C22H28MgN2O10 [No. 2] by r2SCAN+rVV10 → average volume per atom 9.2 Å³/atom